DFT-r2SCAN gives Na2MgSiO4 (Pc) (at 300 K) a frequency at which the normalised accumulated lattice thermal conductivity for 100 nm crystallites reaches 50% of 79 1/cm and a frequency at which the normalised accumulated lattice thermal conductivity for 100 nm crystallites reaches 90% of 198 1/cm. DFT-HSE06 predicts that SrGeF₆ (R3̄, #148) has an electronic part of the relative permittivity (εel) of 1.95, a refr. index of 1.40, a birefringence Δn of 0.008, a reflectance R (hν < Eg) of 0.027 and a clamped-ion polarisability of 6.86 Å³ per formula unit.